Calculations on one impact of a neutral 25 eV Ar atom on Si(111)–CH₃ (impinging along the normal, lateral distances 1.03 Å to H raised 2.3 Å above the top and 1.30 Å to H raised 2.3 Å above the top, 0 K slab, depths referenced to the host's top atom (positive below, negative above)) with r²SCAN molecular dynamics (remark: one trajectory, not a mean) yield an increase in potential energy at t = 1.2 fs of -0.02 eV, an increase in potential energy at t = 7.1 fs of 0.18 eV, an increase in potential energy at t = 13.1 fs of 1.43 eV, an increase in potential energy at t = 19.4 fs of 4.35 eV, an increase in potential energy at t = 26.2 fs of 6.30 eV and an increase in potential energy at t = 33.6 fs of 3.91 eV. Calculations on the recoil ejection of Br from the surface of hydroxylated monoclinic HfO2(001), with 7.6 bridging OH per nm², then modified (OH replaced by Br: 0.9 per nm²) (kick along the outward normal to the Br atom, which has 1 Br-Hf bond to the surface and is outermost, 1.06 nm² cell at 0 K, one trajectory after a recoil of 5.766 eV) with r²SCAN molecular dynamics yield an increase in potential energy at t = 14.8 fs of 0.42 eV, an increase in potential energy at t = 28.3 fs of 1.00 eV, an increase in potential energy at t = 43.3 fs of 1.60 eV, an increase in potential energy at t = 59.8 fs of 2.13 eV and an increase in potential energy at t = 77.8 fs of 2.58 eV.